Computed values

compound & system & method & remark & mean initial-state O 1s binding-energy shift (relative to the same atoms without the defect) [eV] \\
\hline
non-crystalline InGaZnO4 formed by cooling at 3 kelvin per picosecond & 14 O atoms (those within 4 Å of the defect) at an O vacancy (charge +2; the missing O was bonded to 1 In, 1 Ga and 1 Zn; nearest metals Zn at 2.3 Å, Zn at 2.8 Å, Ga at 3.0 Å, Ga at 3.0 Å and In at 3.2 Å) & r²SCAN & not checked against measurements; a learned potential made the glass; without the cell's charged background, about 0.2 eV higher per unit of positive charge & 0.08 \\